DFT results

1. Hf2V4CN5 (P3m1), on the lattice of Hf2Ti4CN5: r2SCAN near-Fermi-level density of states (DOS, window half-width ≈ 0.4 eV) 0.660 states/eV per atom
2. monoclinic Ta₅Co (P2/m): r²SCAN+rVV10 near-Fermi-level density of states (DOS, window half-width ≈ 0.4 eV) 0.717 states/eV per atom, spin polarization ratio near the Fermi energy -2.01 %, maximum site-projected spin moment 1.410 μ_B